Computed values

Crystal; Symmetry; Case; Functional; Remark; Result
cassiterite (SnO2); -; Au_Sn center, BTE-RTA, T = 300 K, q = +1, n_def = 1e20 cm⁻³, carrier-phonon scattering not included; HSE06 (partly with r2SCAN force constants) + T-matrix and Boltzmann transport; "the same calculation in r2SCAN missed its lab check on dopants that give free carriers; the defect's scattering is probably a little low"; "phonon frequency (below which 50% of the heat is carried) 2.8 THz; phonon mean free path (below which 50% of the heat is carried) 82 nm"
bixbyite In2O3; No. 206; N_O center, charge 0, spin 1/2, about C1 symmetry, nucleus: In with 5 O at 2.10 to 2.21 Å and 1 N at 2.48 Å, 2.48 Å from the atom with the most spin; r2SCAN on HSE06 geometries; -; "quadrupole coupling eQVzz/h of ¹¹⁵In -107 MHz; net spin on the atom (in its Voronoi cell) 0.015 electrons"
short-circuited TiN(111)/Hf0.5Zr0.5O2(001)/TiN(111) capacitor with a polar Pca2_1 film and Ti-terminated electrodes; -; 8 cation monolayers, chemically ordered, rocksalt TiN epitaxially strained to the ferroelectric, atomically sharp interfaces, monodomain, P referenced to the Fm-3m fluorite phase; RPBE on r2SCAN+rVV10 geometries; "the same calculation in HSE06 missed its lab check; the film became distorted at an interface"; "electron barrier (interface that the polarization points away from) 0.75 eV; electron barrier (interface that the polarization points toward) 0.45 eV; hole barrier (interface that the polarization points away from) 3.38 eV; hole barrier (interface that the polarization points toward) 3.68 eV"
organosilicate glass (SiCOH) with one methyl group to three Si (modelled as Si30C10O55H30); -; reaction Si-O + HF → Si-F + H-O of one molecule with one Si-O bond, at one 1.61 Å bond picked as typical, with the attacked Si bonded to 4 O, and the leaving O to 2 Si at an angle of 132° to the bond; r2SCAN on r2SCAN+rVV10 geometries; "the same calculation in r2SCAN+rVV10 missed its lab check on reaction energies; the glass is a bond-switching model"; reaction energy (from the free gas and the empty glass, negative if favourable) 0.29 eV
an O vacancy near the interface of Si2N2O on Si(001); -; 2.3 Å into the amorphous Si2N2O from interface 2, at a site bonded to 2 Si; HSE06 hybrid DFT; one site in one model; "net spin moment (charge state +2) 0.00 μB; shortest distance across the vacancy, Si-Si (charge state +2) 4.43 Å"
wurtzite Al0.75Sc0.25N with La on 12.5% of the cation sites; -; stress-free, one quasi-random Al30Sc12La6N48 cell, single domain; r2SCAN+rVV10; not checked against measurements; "piezoelectric constant e33 2.20 C/m²; piezoelectric constant e31 -0.73 C/m²; piezoelectric constant e15 -0.46 C/m²; piezoelectric constant e31,f of a clamped film -1.89 C/m²"
InSb; F-43m; in tension along [100], other stresses relaxed; r2SCAN meta-GGA; -; "transverse strain (perpendicular to the load and to [010], at 15% tensile strain) -4.1 %; transverse strain (perpendicular to the load and to [010], at 17.5% tensile strain) -4.6 %; transverse strain (perpendicular to the load and to [010], at 20% tensile strain) -5.1 %; transverse strain (perpendicular to the load and to [010], at 22.5% tensile strain) -5.5 %; transverse strain (perpendicular to the load and to [010], at 25% tensile strain) -6.2 %; transverse strain (perpendicular to the load and to [010], at 27.5% tensile strain) -6.8 %"
dissociative ionization of gas-phase IrF3(NH2) by electron impact to give IrF2(NH2)⁺ + F + 2e⁻; -; -; CCSD(T)//ωB97X-D3(BJ); not checked against measurements; thermochemical threshold energy at 0 K 12.50 eV